## decomposition of Si₂H₆* to SiH₃SiH₂* + H* on Ni/Si-terminated NiSi(111) preloaded with 1.9 (EtCp)/nm², cell cross-section 1.54 nm^2
r2SCAN+rVV10//rev-vdW-DF2 results
remark: the same calculation in rev-vdW-DF2 missed its lab check on clean surfaces' barriers; any barrier to entering the layer is left out; the top lies below the separated reactants or products
TS energy vs. gas-phase reactant: -0.51 eV

## the reaction CH3CH2OH* → CH3CH2O* + H* on Ru(0001) precovered with 9.8 O per nm², 1.02 nm² cell
optB88-vdW//rev-vdW-DF2 results
remark: the same calculation in rev-vdW-DF2 missed its lab check on clean surfaces' barriers; any barrier to entering the layer is left out
TS energy vs. gas-phase reactant: 0.03 eV

## dissociation of adsorbed Co(CH₂CHCH₂)(CO)₃ into adsorbed Co(CH₂CHCH)(CO)₃ and H on the Cl-covered, Si-terminated CoSi₂(111) surface (8.1 Cl nm⁻²), cell cross-section 1.49 nm^2
RPBE//rev-vdW-DF2 results
remark: the barrier may be too high, as the path starts above the reactants' lowest state; the layer rearranges into a higher form than its reference, and a lower one may exist
TS energy vs. gas-phase reactant: 3.41 eV

## the reaction SiH2Cl2* → SiHCl2* + H* on Ru/Si-terminated CsCl-type RuSi(110) precovered with 7.2 Cl per nm², 0.97 nm² cell
optB88-vdW//rev-vdW-DF2 results
remark: the same calculation in rev-vdW-DF2 missed its lab check on clean surfaces' barriers; the surface itself rearranges
TS energy vs. gas-phase reactant: -0.26 eV
ETS(covered) − ETS(clean), both relative to the gas phase: 0.97 eV

## the reaction Mo(PhEt)2* → Mo(PhEt)* + PhEt* on Mo(321) precovered with 0.6 PhEt per nm², 1.67 nm² cell, PhEt: ethylbenzene
RPBE//rev-vdW-DF2 results
remark: any barrier to entering the layer is left out
TS energy vs. gas-phase reactant: -1.89 eV

## the reaction Si3H8* → SiH3SiH2SiH2* + H* on Si-terminated tetragonal MoSi2(112) precovered with 8.1 Cl per nm², 1.24 nm² cell
r2SCAN+rVV10//rev-vdW-DF2 results
remark: the same calculation in rev-vdW-DF2 missed its lab check on clean surfaces' barriers; the layer has a lower arrangement that the search missed; the surface itself rearranges; the layer rearranges into a higher form than its reference, and a lower one may exist; may include a further rebuilding of the surface
TS energy vs. gas-phase reactant: 1.10 eV

## conversion of the ring species cyclo[CH₂CH₂CH₂CH₂CH₂CH₂CH₂CH₂]* to cyclo[CH₂CH₂CH₂CH₂CH₂CH₂CH₂CH]* with release of H* onto Ir(100)
RPBE//rev-vdW-DF2 results
TS energy vs. gas-phase reactant: 0.84 eV

## Si₃H₈* ⟶ SiH₃SiH₂SiH₂* + H* on a 5.1 nm⁻² F-precovered, Si-terminated IrSi(011) surface (b < a < c), cell cross-section 1.57 nm^2
rev-vdW-DF2 results
remark: this method missed its lab check on clean surfaces' barriers; any barrier to entering the layer is left out
TS energy vs. gas-phase reactant: -0.75 eV

## the reaction HCHO* → HCO* + H* on Rh(111) precovered with 9.9 CO per nm², 1.01 nm² cell
r2SCAN+rVV10//rev-vdW-DF2 results
remark: the same calculation in rev-vdW-DF2 missed its lab check on clean surfaces' barriers; the barrier may be too high, as the path starts above the reactants' lowest state; any barrier to entering the layer is left out; the slab's lower magnetic state isn't used
TS energy vs. gas-phase reactant: -0.56 eV

## the reaction SiCl3I* → SiCl3* + I* on Si/Ti-terminated C54-TiSi2(131) (axes a < b < c)
RPBE//rev-vdW-DF2 results
remark: it probably has a faster way to split
TS energy vs. gas-phase reactant: -0.72 eV

## reaction Co(CH₂CHCH₂)(CO)₃* → Co(CO)₃* + CH₂CHCH₂* on Co/Si-terminated CoSi(100) precovered with 2.6 N(CH₃)₂ per nm², cell cross-section 1.56 nm^2
RPBE//rev-vdW-DF2 results
remark: the path may rise further; only an estimate, as no saddle converged; further bonds break past the saddle
TS energy vs. gas-phase reactant: 1.02 eV

## adsorbed Ti(CH₃)Cl₃ splitting into adsorbed TiCl₃ and adsorbed CH₃ on the Al-terminated (110) facet of Al₃Ti, precovered with 5.7 C₂H₅ nm⁻², cell cross-section 1.4 nm^2
rev-vdW-DF2 results
remark: this method missed its lab check on clean surfaces' barriers; the program warned about an electronic state; the layer rearranges into a higher form than its reference, and a lower one may exist; a lower path may have been missed; only an estimate, as no saddle converged
TS energy vs. gas-phase reactant: 1.60 eV

## dissociation of adsorbed ScCl₃ into adsorbed ScCl₂ and Cl on CH₃CH(CH₂)CH₃-precovered Al/Sc-terminated Al₃Sc(111) (3.4 CH₃CH(CH₂)CH₃/nm²), cell cross-section 1.16 nm^2
RPBE//rev-vdW-DF2 results
remark: the saddle has no imaginary mode on a rigid slab; the layer rearranges into a higher form than its reference, and a lower one may exist
TS energy vs. gas-phase reactant: 1.14 eV
ETS(covered) − ETS(clean), both relative to the gas phase: 2.26 eV

## reaction AlH3(N(CH3)3)* → AlH3* + N(CH3)3* on Al-terminated θ-CuAl2(001) precovered with 3.3 (Cp) per nm², cell cross-section 1.83 nm^2
rev-vdW-DF2 results
remark: this method missed its lab check on clean surfaces' barriers; the barrier may be far too high, as the path may not begin at the reactant's lowest pose; the saddle has no imaginary mode on a rigid slab; the surface itself rearranges; the layer rearranges into a higher form than its reference, and a lower one may exist; the search may have missed a lower arrangement of the layer; any barrier to entering the layer is left out
TS energy vs. gas-phase reactant: -0.01 eV

## the reaction SiH3N(CH3)2* → N(CH3)2* + SiH3* on Si-terminated NiSi2(111) precovered with 8.7 Cl per nm², 1.15 nm² cell
RPBE//rev-vdW-DF2 results
remark: the surface itself rearranges
TS energy vs. gas-phase reactant: 4.77 eV

## *SiH₃CH₃ decomposition to *CH₃ + *SiH₃ over the Si-terminated (101̄2) facet of NbSi₂ already covered by 16.9 Nb adatoms per nm², cell cross-section 1.53 nm^2
r2SCAN+rVV10//rev-vdW-DF2 results
remark: the same calculation in rev-vdW-DF2 missed its lab check on clean surfaces' barriers; the surface itself rearranges; the layer rearranges into a lower form than its reference; the layer is metastable; only an estimate, as no saddle converged
TS energy vs. gas-phase reactant: -2.16 eV